## Hg2CrO4, ultrathin sheet
DFT (r2SCAN) results
electron affinity: 5.82 eV

## PbFI, ultrathin sheet, +1.5% equibiaxial in-plane strain
vdW-DF-cx results
electron affinity: 4.35 eV

## GeSc2STe3, sheet
DFT (LDA) results
remark: doubtful
electron affinity: 5.18 eV

## CrGaS2Cl2, ultrathin sheet
DFT (r2SCAN) results
remark: doubtful
electron affinity: 5.80 eV

## NbReS4, sheet
DFT-PBE results
electron affinity: 4.51 eV

## ordered MoS0.5Se1.5, ultrathin sheet, uniaxial strain εxx = +3.2%, x ∥ shortest lattice vector
DFT (LDA) results
remark: doubtful
electron affinity: 3.90 eV

## GaSe, ultrathin sheet, uniaxial strain εxx = +0.5%, x ∥ shortest lattice vector
HSE06@PBE results
electron affinity: 3.73 eV

## BiSb3Se6, ultrathin sheet
DFT (r2SCAN) results
electron affinity: 4.80 eV

## Bi3SbTe6, sheet, +2% uniaxial strain along a shortest lattice vector
DFT (r2SCAN) results
electron affinity: 4.53 eV

## Bi2Te2Se, ultrathin sheet, +3% equibiaxial in-plane strain
PBE+D3(BJ) results
remark: doubtful
electron affinity: 5.26 eV

## SnGeRhVTe6, sheet, +4.8% biaxial strain in its plane
DFT (r2SCAN) results
remark: doubtful
electron affinity: 4.86 eV

## ordered Zn0.5Hg0.5Br2, ultrathin sheet, +1.2% equibiaxial in-plane strain
PBE+D4 results
electron affinity: 4.84 eV

## In3GaSe4, sheet
DFT-PBEsol results
electron affinity: 4.29 eV

## ordered ZrS0.5Se1.5, ultrathin sheet
DFT (LDA) results
electron affinity: 5.48 eV

## NiV2O6, sheet, +1% biaxial strain in its plane
DFT-PBEsol results
electron affinity: 5.33 eV

## In4TeSeS2, ultrathin sheet
DFT (LDA) results
remark: doubtful
electron affinity: 5.04 eV

## Zr2P2ClBr, ultrathin sheet, +1% equibiaxial in-plane strain
hybrid DFT (HSE06) results
remark: doubtful: the step to a band edge, which was taken from another method's bands, may not hold here
electron affinity: 3.63 eV

## WTiMoS6, ultrathin sheet, uniaxial strain of -0.5% in the sheet plane, transverse to the shortest primitive vector
optB86b-vdW results
electron affinity: 5.93 eV

## SnSSe, sheet
DFT (r2SCAN) results
electron affinity: 5.20 eV

## Bi3GaSe3Te3, ultrathin sheet
DFT-PBE results
remark: doubtful
electron affinity: 4.93 eV

## GaTe, ultrathin sheet
DFT-PBE results
electron affinity: 3.88 eV

## InGaSe2, sheet, +3.2% uniaxial strain along a shortest lattice vector, other dimensions held
HSE03 results
remark: doubtful
electron affinity: 4.46 eV

## Bi2InSbS6, sheet
PBE+D4 results
remark: doubtful
electron affinity: 5.06 eV

## In6Se5S, ultrathin sheet, +2% uniaxial strain along the shortest lattice vector, other dimensions fixed
DFT-PBEsol results
remark: doubtful
electron affinity: 4.53 eV

## CdPSe3, ultrathin sheet, +1% equibiaxial in-plane strain
DFT (LDA) results
electron affinity: 4.63 eV

## MoSSe, ultrathin sheet
DFT-PBE results
remark: doubtful
electron affinity: 4.50 eV

## PtSSe, sheet
DFT (r2SCAN) results
remark: doubtful
electron affinity: 4.84 eV

## BiSbSeTe2, sheet, on the lattice of InSbSeTe2
rSCAN results
remark: doubtful
electron affinity: 4.27 eV

## HfSe2, sheet, +2.4% uniaxial strain in its plane, at right angles to a shortest lattice vector
DFT-PBE results
electron affinity: 5.06 eV

## MnBiSbTe4, ultrathin sheet
MS2 results
electron affinity: 4.09 eV

## ordered AlTe0.5Se0.5, ultrathin sheet
DFT-PBE results
remark: doubtful
electron affinity: 3.61 eV

## ZnGeSe2, ultrathin sheet
DFT (LDA) results
remark: doubtful
electron affinity: 5.47 eV